First-principles data

Calculations on the reaction C4H9S* → C4H9* + S* at a full inhibitor layer of butanethiol (bound by BuSH → C4H9S* + ½ H2; 7.0 per nm²) on clean rhodium (111) surface (0.99 nm² of surface per supercell) with rev-vdW-DF2//r²SCAN+rVV10 (remark: r2SCAN+rVV10 missed its lab check on layers' densities and losses; a lower path may exist; its electronic state is in doubt; r2SCAN+rVV10's magnetism here may be an artefact) yield an activation energy Ea of 1.39 eV.
Calculations on the reaction Mo(CO)3(cht·H)* + H2 → MoH(CO)3* + cht·H2 on methylated amorphous SiO2 (a model of SiOCH), with 2.8 Si-CH3 and 1.4 OH per nm², carrying the product of O-H* + Mo(cht)(CO)3 → O-Mo(CO)3(cht·H)* (1.45 nm² of surface per supercell) with r²SCAN+rVV10 (remark: one patch of a glass that a learned potential made; the precursor's own reaction is doubtful; the slab may have a lower form) yield a final-state (FS) bond length of the new Mo–H bond of 1.70 Å.
Calculations on tricarbonyl(cycloheptatriene)molybdenum adsorbed on a full inhibitor layer of acetylacetone (enol) (bound by Hacac → C5H7O2* + ½ H2; 3.4 per nm²), less one molecule per cell, on pristine (100) surface of TiN (1.78 nm² of surface per supercell) with transition-state theory on r²SCAN+rVV10 (remark: not checked against measurements; with estimated vibrations) yield a kB T² d ln k_des/dT for molecular desorption at 250 °C of 0.85 eV, a log10 of the desorption prefactor of the molecularly adsorbed species in s⁻¹ at 250 °C of 20.2, a 150 °C rate constant for desorption as the intact molecule, as log10(k/s⁻¹) of 10.1 and a 250 °C rate constant for desorption as the intact molecule, as log10(k/s⁻¹) of 12.0.
With optB88-vdW//r²SCAN+rVV10, we obtain for the reaction AlCl3 → AlCl2* + Cl* at a full inhibitor layer of butanethiol (bound by BuSH → C4H9S* + ½ H2; 6.1 per nm²) on clean tungsten (110) surface (1.48 nm² of surface per supercell) (remark: not checked against measurements; the inhibitors move aside, over an unknown barrier) an energy change of reaction from isolated reactants to adsorbed products of 0.61 eV.
Calculations on HfCl4 adsorbed on a full inhibitor layer of 1,2,4-triazole (bound by triazole + OH* → C2H2N3* + H2O; 4.2 per nm²), less one molecule per cell, on OH-terminated amorphous HfO₂ (6.7 OH nm⁻²) (1.19 nm² of surface per supercell) with transition-state theory on optB88-vdW//r²SCAN+rVV10 (remark: not checked against measurements; one patch of a glass that a learned potential made; the adsorbed precursor has a lower state, perhaps behind a barrier; with estimated vibrations) yield a kB T² d ln k_des/dT for molecular desorption at 250 °C of 1.40 eV, a 150 °C rate constant for desorption as the intact molecule, as log10(k/s⁻¹) of 0.8, a 250 °C rate constant for desorption as the intact molecule, as log10(k/s⁻¹) of 4.0 and a 350 °C rate constant for desorption as the intact molecule, as log10(k/s⁻¹) of 6.2.
Calculations on the reaction Hf(NMe2)4 → Hf(NMe2)3* + NMe2* (Hf(NMe2)4 = tetrakis(dimethylamido)hafnium) at a full inhibitor layer of butanethiol (bound by BuSH → C4H9S* + H*; 3.6 per nm²) on adsorbate-free (111) surface of CoSi₂ whose outermost trilayer is Si-Co-Si (10 Pa gas pressure, 1.10 nm² cell) with transition-state theory on r²SCAN+rVV10 (remark: not checked against measurements; a surface atom is drawn up, over an unknown barrier; from a constrained structure, not a true saddle; the final products' energy is unknown; with estimated vibrations) yield a log10 of the site-normalised net rate (s⁻¹) at 150 °C, parallel reactions not considered of -61.5, a log10 of the site-normalised net rate (s⁻¹) at 250 °C, parallel reactions not considered of -51.2 and a log10 of the site-normalised net rate (s⁻¹) at 350 °C, parallel reactions not considered of -44.3.
With transition-state theory on r²SCAN+rVV10, we obtain for the reaction C4H11OSi* → CH3* + C3H8OSi* at a full inhibitor layer of methoxytrimethylsilane (bound by SiMe3(OMe) → SiC4H11O* + ½ H2; 2.6 per nm²) on clean molybdenum (110) surface (1.54 nm² of surface per supercell) (remark: this method missed its lab check on layers' densities and losses; a higher saddle may lie on the way; other bonds change too; with estimated vibrations) an Arrhenius activation energy for the forward reaction (250 °C) of 0.68 eV, a log₁₀(Af/s⁻¹) at 250 °C of 12.9, a base-10 logarithm of the forward rate constant in s⁻¹ at 250 °C of 6.3 and a lg(rf / s⁻¹) per site, reverse reaction excluded, T = 250 °C of 6.3.
Calculations on the reaction Hf(MeCp)2Me2 → C14H19Hf* + H* (by C-H scission; Hf(MeCp)2Me2 = dimethylbis(methylcyclopentadienyl)hafnium) on clean ruthenium (0001) surface (10 Pa gas pressure, 1.57 nm² cell) with transition-state theory on optB88-vdW//r²SCAN+rVV10 (remark: r2SCAN+rVV10 missed its lab check on sticking probabilities; a higher saddle may lie on the way; a lower path may exist; with estimated vibrations) yield a log10(k_rev/s⁻¹) at 250 °C of 7.9 and a log10 of the reaction probability per surface collision at 250 °C of 0.0.
Calculations on the reaction [C2H5O]* + MoO2Cl2 → Cl* + [C2H5O]MoO2Cl at a full inhibitor layer of ethanol (bound by EtOH + OH* → C2H5O* + H2O; 3.4 per nm²) on amorphous MoO3 with 4.1 OH per nm² (a model of molybdenum's native oxide) (1.46 nm² cell) with optB88-vdW//r²SCAN+rVV10 (remark: not checked against measurements; a structure isn't fully relaxed; from a constrained structure, not a true saddle; one patch of a glass that a learned potential made) yield a saddle-point energy relative to the isolated reactants of -0.47 eV and an energy barrier with respect to the adsorbed state of 0.39 eV.
Calculations on the reaction Mo(PhEt)2 → Mo(PhEt)* + PhEt (Mo(PhEt)2 = bis(ethylbenzene)molybdenum) on wurtzite CoO(0001) with 5.7 bridging OH per nm² (a model of cobalt's native oxide) (1.40 nm² cell) with rev-vdW-DF2//r²SCAN+rVV10 (remark: not checked against measurements; this method nearly closes the oxide's gap) yield an energy change of reaction from isolated reactants to adsorbed products of -1.58 eV, a reaction energy including product desorption, relative to the separated reactants of -0.93 eV and a desorption energy E_des of the gas-phase product of 0.64 eV.
With rev-vdW-DF2//r²SCAN+rVV10, we obtain for the reaction Ru(tmm)(CO)3 → Ru(tmm)(CO)2* + CO (Ru(tmm)(CO)3 = tricarbonyl(trimethylenemethane)ruthenium) on OH/H-terminated Si(100)-(2×1) (one of each per dimer, all OH on the same side of the dimer row) (1.18 nm² of surface per supercell) (remark: r2SCAN+rVV10 missed its lab check on barriers) an energy barrier with respect to the adsorbed state of 1.68 eV and a saddle-point energy relative to the isolated reactants of 1.17 eV.
Calculations on the reaction Si(OH)(OtBu)3 → C12H27O4Si* + H* (by O-H scission; Si(OH)(OtBu)3 = tris(tert-butoxy)(hydroxy)silane) on bare Cu(111) (1.48 nm² cell) with r²SCAN+rVV10 yield a QTAIM charge of the reacting Cu atom at the transition state of 0.13 e, a QTAIM charge of the reacting O atom at the transition state of -1.39 e and a QTAIM charge of the reacting H atom at the transition state of 0.14 e.